Computed values

When an O atom (bonded to 3 In and 1 Ga at 1.95 to 2.43 Å) in a-InGaO (In:Ga = 2:1) (quenched, defect-free, sample ID 5) is calculated with HSE06 on r²SCAN geometries (remark: such values missed their lab check; a learned potential made the glass; the sign means little, as η is near 1), the oxygen-17 quadrupolar coupling C_Q is -2.30 MHz. When vacancy-mediated migration of Zr in V2AlC (P6_3/mmc) (substitutional on the Al site, paired with V_Al) is calculated with r2SCAN meta-GGA (remark: this method missed its lab check; an upper bound), the Ea for diffusion at constant cv is 0.89 eV. When a Zn atom (neighbours O at 1.88, 1.89 and 1.94 Å; nearest metal Zn at 2.80 Å; 2.35 Å from the defect) at an O vacancy (charge +2; the missing O was bonded to 1 Ga and 3 Zn; nearest metals Zn at 1.8 Å, Zn at 2.1 Å, Zn at 2.3 Å, Ga at 2.5 Å and Zn at 3.2 Å) in a-GaZnO (Ga:Zn = 1:5) is calculated with HSE06 ΔSCF on r²SCAN geometries (remark: not checked against measurements; a learned potential made the glass; without the cell's charged background, about 0.2 eV higher per unit of positive charge), the zinc 2p core-level binding energy minus its mean value in the film without defects is 0.94 eV. When the reaction O-Sn(tBu)(NMe2)2* + H2O → O-Sn(tBu)(NMe2)(OH)* + HNMe2 (co-reactant's ligand exchange; following O-H* + Sn(tBu)(NMe2)3 → O-Sn(tBu)(NMe2)2* + HNMe2; the grafted Sn is bonded to one O of the surface) on hydroxylated (110) face of rutile SnO2 with 4.7 terminal OH and 4.7 bridging OH per nm² (1.29 nm² surface cell) is calculated with HSE06-D3(BJ)//r²SCAN+rVV10 (remark: not checked against measurements; other bonds change too; sensitive to the slab's thickness), the reaction energy ΔE, separated reactants → separated products is -0.17 eV, the E(adsorbed products) − E(separated reactants), before desorption is -0.61 eV and the energy needed to release the adsorbed product into the gas phase is 0.44 eV. When the gas-phase reaction RuCp2 + Si(OCH3)(OSiH3)3 → Ru(CH3O)Cp + Si(OSiH3)3(cyclo[CHCHCHCHCH]) (second reactant: a molecular model of a methoxy group; surface modeled: silica) is calculated with ωB97M-V//ωB97X-D3(BJ) (remark: not checked against measurements), the molar reaction enthalpy ΔrH at T = 298 K is 343.7 kJ/mol, the Gibbs free energy of reaction at 100 °C and 1 bar is 330.8 kJ/mol, the Gibbs free energy of reaction at 200 °C and 1 bar is 327.2 kJ/mol, the Gibbs free energy of reaction at 300 °C and 1 bar is 323.6 kJ/mol and the Gibbs free energy of reaction at 400 °C and 1 bar is 320.0 kJ/mol. We ran harmonic transition-state theory on optB88-vdW//rev-vdW-DF2 on Al/Ru-terminated RuAl(110): Al(Me-amd)Cl2* -> AlCl2* + Me-amd* (Me-amd: N,N'-dimethylacetamidinate) (remark: the same calculation in rev-vdW-DF2 missed its lab check on barriers) and found that its decadic logarithm of the forward rate coefficient in s⁻¹ at 200 °C is 10.8, its decadic logarithm of the forward rate coefficient in s⁻¹ at 300 °C is 10.9, its decadic logarithm of the forward rate coefficient in s⁻¹ at 400 °C is 11.0, its 300 °C reverse rate constant per site at unit coverages, log10(k/s⁻¹) is 12.0 and its log10 γ at 300 °C, γ = reaction probability per gas-surface collision is 0.0. When bulk GaN (P63mc) in which indium occupies 2.78% of the gallium positions (impurity density 1.2×10²¹ cm⁻³) (periodically repeated neutral dopants, lattice constants fixed at the undoped r2SCAN values, no SOC) is calculated with TASK on r²SCAN geometries (remark: the same calculation in HSE06 missed its lab check), the calculated change in Eg with doping (host-like valence edge to host-like conduction edge) is -0.061 eV. We ran LAK on r²SCAN+rVV10 geometries on 2H-MoTe2 (P63/mmc) substitutionally doped with fluorine to 5.4×10²⁰ cm⁻³ (2.08% of the tellurium sites) (3D bulk layered phase, charge-neutral ordered dopants, undoped r2SCAN+rVV10 cell, dopant site with only a mirror plane (m), no spin-orbit) (remark: not checked against measurements; another form is close in energy, and other methods may prefer it) and found that its shift of the valence band maximum on doping, referenced to the host atomic cores is -0.001 eV, its unfolded spectral weight of the valence band maximum is 97 %, its F share of the VB edge is 0.2 %, its VBM spin splitting (minority − majority) is 0.018 eV, its shift of the conduction band minimum on doping, referenced to the host atomic cores is 0.012 eV and its spectral weight retained by the conduction band edge is 91 %. When the band of the rock of CH2 bonded to C and N (mixed with the rock of CH3 bonded to C; the 3rd highest in wavenumber of 3 such; 3 modes per cell) at the reacting site after the step O-H* + Hf(NEt2)4 → O-Hf(NEt2)3* + HNEt2 on α-cristobalite SiO2(101) surface with 4.9 single silanol groups per nm² (cell area 1.6 nm²) is calculated with r²SCAN+rVV10 (remark: not checked against measurements; the product may have lower forms), the integrated IR absorption intensity per cell, polarised along the surface normal is 4.9 km/mol. When Sr/Hf co-doped zinc-blende GaN (12.5% Sr and 12.5% Hf, as fractions of cation sites) (stress-free, Ga36Sr6Hf6N48 SQS supercell, one configuration) is calculated with r²SCAN+rVV10 (remark: not checked against measurements), the unit-cell dimension a is 4.670 Å. When the band of the in-plane vibration of H bonded to three W (the lower in wavenumber of 2 such; one mode per cell) at the reacting site after the step EtSH → SEt* + H* (EtSH dissociates at a bond to H) on uncovered (110) face of tungsten (cell area 1.1 nm²) is calculated with DFT (PBEsol) (remark: not checked against measurements; the product may have lower forms), the integrated IR absorption intensity per cell, polarised along the surface normal is 0.1 km/mol. We ran DFT (PBEsol) on Be/O co-doped Al0.75Sc0.25N (2.08% Be on metal sites, 2.08% O on anion sites) constrained to the flat-layered hexagonal geometry (stress-free, Al35Sc12BeN47O SQS supercell, one configuration) (remark: not checked against measurements) and found that its energy relative to the wurtzite phase is 80.1 meV per formula unit. When an N-terminated TiN(111) / Hf0.5Zr0.5O2 (001) (monoclinic, space group P21/c) / N-terminated TiN(111) capacitor with shorted electrodes (8 cation planes thick, ordered alloy, clamped to the polar phase's lattice, twofold axis a along the polar phase's long axis, rock-salt TiN strained to fit the film, abrupt single-domain model) is calculated with PBEsol on r²SCAN+rVV10 geometries (remark: not checked against measurements; an electrode reconstructed; an electrode reconstructed in the reference capacitor), the ΔE vs. the same capacitor with a polar film is -19 meV per formula unit and the interfacial and field component of the energy relative to the capacitor with a polar film is 0.29 J/m². We ran r2SCAN meta-GGA on the P-Al pair (P(N)–Al(Ga)) in wurtzite GaN (P6_3mc) (M_tot = 1 μ_B at q = +1, M_tot = 0 μ_B at q = 0) (remark: the pair isn't bound at some charges; one charge would lose its carrier to a band; depends on the cell's size; such values missed their lab check) and found that its effective phonon energy at charge +1, +1/0 configuration coordinate is 28 meV, its Franck–Condon relaxation energy in charge state 0 after a vertical transition from charge state +1 is 0.25 eV, its mean number of phonons emitted (Huang–Rhys factor) on relaxing in charge state 0 from the charge +1 geometry is 4.1, its effective phonon energy at charge 0, +1/0 configuration coordinate is 40 meV and its emission bandwidth at 0 K for electron capture by a center of charge +1 is 0.32 eV. When an ordered alloy with C substituting for 1 of 16 Ge atoms in Ge (Fd-3m) (electrically neutral F-43m cell of Ge15C, tensile test along [111], fully relaxed apart from the imposed strain) is calculated with r2SCAN meta-GGA, the min. Ge-C distance at max. stress (neighbors defined at zero strain) is 2.03 Å, the maximum Ge–C bond length at peak stress (bonds as defined in the unstrained crystal) is 3.31 Å, the shortest Ge–Ge bond length at peak stress among bonds present in the unstrained crystal is 2.43 Å and the largest separation of initially neighboring germanium atoms at the highest stress reached is 2.72 Å. When the Si-Al pair (Si(N)–Al(Si)) in beta-Si3N4 (charge +1, spin 1/2, on the N site with 3 Si at a mean 1.73 Å, about C1 symmetry, nucleus: Al with 3 N at 1.77 to 1.79 Å and 1 Si at 2.49 Å, part of the defect, 2.49 Å from the atom with the most spin) is calculated with r²SCAN on HSE06 geometries (remark: this charge is never the stable one; the isotropic part lacks core polarization), the ²⁷Al Fermi contact coupling A_iso is -4.73 MHz and the ²⁷Al anisotropic hyperfine constant b (A∥ = a + 2b) is 8.81 MHz.